Simulation summary

When Ga5AlN2As4 (Cm, no. 8) (-3% uniaxial strain along [001]) is calculated with PBEsol, the strain energy per atom is 7.858 meV/atom and the uniaxial stress (tension positive) is -4.489 GPa.
We ran r2SCAN+D3(BJ) on Hf2TiTe6 (C2/m, no. 12) (remark: doubtful: it includes the strain energy of another functional's geometry) and found that its ΔE_f is -0.9 eV per atom.
We ran r²SCAN on NaInO2 (sodium indate) (I-42d, no. 122) and found that its hole conductivity effective mass (directional harmonic mean) is 1.000 m0.
We ran r2SCAN+rVV10 on V2Mn4GeSi (P4/mmm) (P4/mmm order with 67% unlike pairs) (remark: doubtful) and found that its mean density of states in a window of roughly ±0.4 eV centred on E_F is 0.545 states/eV per atom, its spin polarization ratio near the Fermi energy is -78.46 % and its largest local magnetic moment (spin contribution) is 0.990 μ_B.
When Pb2Cd3SeTe4 (Immm, no. 71) is calculated with r²SCAN, the ΔE_f is -0.5 eV per atom.
We ran LDA on TiSiC2 (P63mc, no. 186) and found that its effective mass of electrons is 0.66 m0.
We ran SOGGA on BaLaPt (P4/nmm, no. 129) and found that its ΔE_f is -0.6 eV per atom.
We ran SevenNet-l3i5 (machine-learned potential) on ZrPd7 (Fm-3m, no. 225) (at 3 GPa) and found that its arithmetic mean of the Voigt and Reuss shear moduli is 60.12 GPa, its aggregate Young's modulus Y (VRH) is 163.9 GPa, its c11 is 243.9 GPa, its c12 is 176.6 GPa, its c44 is 88.65 GPa and its Voigt-Reuss-Hill Poisson ratio ν_VRH is 0.363.